First-principles data

| Crystal | Case | Theory | Remark | Contrib. of named motion to band [%] |
|---|---|---|---|---|
| hydroxylated α-cristobalite SiO2(101) (single silanols, 4.9 OH/nm²) | band of the rock of CH3 bonded to C (mixed with the skeletal bend at O bonded to two Al and C; skeletal bend at Al bonded to C and three O; the 5th highest in wavenumber of 5 such; 3 modes per cell) at the reacting site after the step O-SiMe3* + [AlMe2(OiPr)]2 → O-Al2Me3(OiPr)2* + SiMe4 (earlier: SiMe3(NMe2) binds at O-H and loses NMe2 as HNMe2), 1.6 nm² cell | r2SCAN+rVV10 | the product may have lower forms; less sure, as it couples to atoms that were held | 24 |